Computed values

## CaNi2In2 in C2/m, (010) surface, 9.9 Å film
GGA-PBEsol results
vacuum work function: 3.85 eV